Within r2SCAN, the (010) Ga2NiSc surface (Cmcm, No. 63) (film 14.2 angstroms in thickness) is found to have a density of states within about 0.2 eV of the Fermi level of 0.537 states/eV per atom.

The (11-20) surface of Pb2SnS2Te (P-3m1) (8.5 Å film) was studied in SG4, where its surface energy equals 0.28 J/m2.